Task: estimate the TASK result for Re$_2$SnS$_6$ (space group #156).
Answer: density of states within about 0.2 eV of the Fermi level 0.394 states/eV per atom

Task: estimate the LDA result for Cs2MoF6 (space group P-3m1).
Answer: density of states within about 0.2 eV of the Fermi level 0.872 states/eV per atom, spin polarisation near the Fermi level 100 % and largest spin moment on one atom 1.588 μB

Task: estimate the GW (G0W0 from PBEsol) result for tetragonal TiRh (+2% biaxial strain parallel to (001)).
Answer: density of states within about 0.2 eV of the Fermi level 1.171 states/eV per atom and mean Fermi velocity 3.544 10⁵ m/s

Q: What does rSCAN give for Ga$_2$GeN (space group #194)?
A: The density of states within about 0.2 eV of the Fermi level is 0.319 states/eV per atom.